Calculations on the Ti(OH)3-OTi(OH)3 + HF2⁻ + NH4⁺ reaction (aqueous, Ti-O cleavage, TiO2 cluster model) (3 further explicit waters, etchant at 1 mol/L, its parts already together, a path on which the metal first binds the new group) with r²SCAN-D4/SMD//B3LYP-D4 (remark: this method missed its lab check; B3LYP-D4 and ωB97M-V disagree, so the saddle may be misplaced; the metal has fewer neighbors than in many solids, so may react far more easily than its film; the metal may hold too few waters; ωB97M-V's barriers on metals are below measured ones; forms with a further bridge, which can be much lower, were left out) yield a log10 of the reaction rate per bond in 1/s from the Eyring equation at 25 °C with the preassociated etchant complex at 1 M of 3.8.